Calculated properties

According to rVV10, triclinic C$_{6}$H$_{8}$O$_{4}$ in P1 ((010) in-plane biaxial strain of +1.2%) has an energy relative to the unstrained cell of 0.211 meV/atom and a mean in-plane stress, positive in tension of 0.365 GPa.
At the MGGAC level, triclinic CrPt$_{4}$ in P$\bar{1}$ ((100)-plane biaxial strain: -3.6%, cell clamped out of plane) shows a density of states within about 0.4 eV of the Fermi level of 0.996 states/eV per atom and a largest spin moment on one atom of 2.970 μB.
At the HSE06 level, orthorhombic La$_{4}$RhCu$_{3}$ in Pmm2 shows a calculated band gap of 0.00 eV.
According to r2SCAN+D3(BJ), MgHfO3 in P4mm has a density of 6.213 g/cm³, a mean distance to the nearest neighbour of 2.004 Å, a lattice constant a of 3.953 Å, a lattice constant c of 4.290 Å and a mean distance from the Hf site to its 5 nearest neighbours of 2.011 Å.
At the HSE06 level, hexagonal TiS in P$\bar{6}$m2 shows a density of states within about 0.2 eV of the Fermi level of 0.098 states/eV per atom.
According to DD-PBE0, tetragonal Ca$_{3}$HfTiO$_{7}$ in I4mm has a calculated smallest direct gap of 3.974 eV.
According to r2SCAN, tetragonal NiPtCuAl$_{5}$ in P4mm has a density of states within about 0.2 eV of the Fermi level of 0.321 states/eV per atom.
At the HISS level, orthorhombic MgLa$_{3}$O in Pmmm shows a lowest optical phonon at the zone centre (negative if imaginary) of 62.64 cm⁻¹.
According to PBEsol, rhombohedral Ge$_{5}$Si$_{5}$C$_{4}$ in R3m has a volume of 14.9 Å³ per atom.
According to r2SCANh, tetragonal Li$_{4}$OBr$_{2}$ in I4/mmm ((110) in-plane biaxial strain of -1%) has a calculated band gap of 6.27 eV.
At the PBEsol level, tetragonal Ta$_{4}$VFe$_{3}$ in I4/mmm shows a net moment of 0.17 μB per atom.
At the PBEsol level, tetragonal Zr$_{2}$MoSi$_{2}$ in P4/mbm (remark: without LO-TO splitting) shows a top optical phonon of 450 cm⁻¹.